Calculations on Ag at the Σ3 (111)[1-10] symmetric tilt grain boundary in bcc W (substituting for W, 2.87 solute atoms per nm²) with PBEsol + Landauer transport (remark: the same calculation in r2SCAN missed its lab check on pure metals' clean boundaries; the functionals differ widely on the added resistance; may not be converged) yield an increase in resistance-area product over the clean boundary of 0.060 fΩ m², an area-normalized resistance of 1.47 fΩ m², a mean electron reflection probability of 57.8 % and a Landauer–Büttiker conductance per unit area of 0.3929 ×10¹⁵ S/m².
With LAK + Landauer transport, we obtain for the Cu-doped Σ7 (321)[-111] symmetric tilt grain boundary of fcc Ir (solute in place of Ir, solute density per area 3.62 nm⁻²) (remark: the same calculation in r2SCAN missed its lab check on pure metals' clean boundaries; may not be converged) an increase in resistance-area product over the clean boundary of 0.165 fΩ m², an area-normalized resistance of 0.982 fΩ m², a mean electron reflection probability of 66.0 % and a Landauer–Büttiker conductance per unit area of 0.6720 ×10¹⁵ S/m².